With PBE+U, we obtain for Sb_Si in Ba3O5Si in No. 140 (1-in-4 replacement) a total spin moment per cell of 1 μ_B and a largest local spin magnetic moment μ_spin of 0.270 μ_B.
Calculations on N substituting for O (4-fold site) in M'-YTaO4 in P2/c (12.5% N) with SCAN yield a total spin moment per cell of 1 μ_B and a largest local spin magnetic moment μ_spin of 0.258 μ_B.
Calculations on B_Si (site 2 of 2) in Ge3N8Si3 in No. 5 (1-in-6 replacement) with PBE yield a total spin moment per cell of 0.991 μ_B and a largest local spin magnetic moment μ_spin of 0.164 μ_B.
With PBE, we obtain for N substituting for O in LiCuAg6O4 in C2 (1 in 8) a total spin moment per cell of 0.999 μ_B and a largest local spin magnetic moment μ_spin of 0.277 μ_B.